Task: estimate the DFT (PBEsol) result for ordered In0.5Ga0.5Sb (space group P3m1).
Answer: min. optical phonon freq. at Γ (imag. as negative) 30.55 cm-1

Task: estimate the SevenNet-l3i5 (machine-learned potential) result for δ-TiH2 (space group Fm-3m).
Answer: min. optical phonon freq. at Γ (imag. as negative) 1074 cm-1

Q: What does DFT (PBEsol) give for ordered Sc0.5Al0.5N (space group P4/mmm)?
A: The min. optical phonon freq. at Γ (imag. as negative) is 192.0 cm-1.

Task: estimate the MACE-MPA-0 (machine-learned potential) result for an ultrathin sheet of AlPd5I2 (+1.5% uniaxial strain in its plane, at right angles to a shortest lattice vector, other dimensions held).
Answer: min. optical phonon freq. at Γ (imag. as negative) 54.82 cm-1

Q: What does PET-OMat-S (machine-learned potential) give for WNbTiN3 (space group Imm2)?
A: The min. optical phonon freq. at Γ (imag. as negative) is -136.4 cm-1.

Q: What does DFT-LDA give for InAuO2 (space group R-3m) (on the lattice of AgInO2)?
A: The min. optical phonon freq. at Γ (imag. as negative) is 91.43 cm-1.

Q: What does DFT (PBEsol) give for TaAlBa2O6 (space group P4/mmm) (+2% biaxial strain in the (001) plane, other dimensions held)?
A: The min. optical phonon freq. at Γ (imag. as negative) is 63.98 cm-1.

Task: estimate the DFT-LDA result for InGaP2 (space group P-4m2) (on the lattice of InGaAs2).
Answer: min. optical phonon freq. at Γ (imag. as negative) 83.73 cm-1

Q: What does PET-OMat-S (machine-learned potential) give for AlGa2As2Sb (space group P3m1)?
A: The min. optical phonon freq. at Γ (imag. as negative) is 46.14 cm-1.

Q: What does SevenNet-0 (machine-learned potential) give for ordered Sn0.1Ge0.9 (space group R3m)?
A: The min. optical phonon freq. at Γ (imag. as negative) is 23.00 cm-1.

Task: estimate the MACE-MPA-0+D3(BJ) (machine-learned potential) result for Zn2SnGeO6 (space group R3).
Answer: min. optical phonon freq. at Γ (imag. as negative) 113.8 cm-1

Task: estimate the DFT (PBE) result for delafossite AgAlO2 (space group R-3m).
Answer: min. optical phonon freq. at Γ (imag. as negative) 97.48 cm-1

Q: What does PBE+D3(BJ) give for Bi2Mg2Ca (space group P-3m1) (+1% biaxial strain in the (0001) plane, other dimensions held)?
A: The min. optical phonon freq. at Γ (imag. as negative) is 60.88 cm-1.

Q: What does PBEsol+D3(BJ) give for SiO2 (space group P6322)?
A: The min. optical phonon freq. at Γ (imag. as negative) is -75.08 cm-1.

Q: What does MACE-MPA-0 (machine-learned potential) give for MnTiSr2Te6 (space group P-3m1)?
A: The min. optical phonon freq. at Γ (imag. as negative) is -37.98 cm-1.

Task: estimate the MACE-MPA-0 (machine-learned potential) result for Fe2Co3Ni3 (space group P-4m2).
Answer: min. optical phonon freq. at Γ (imag. as negative) 142.7 cm-1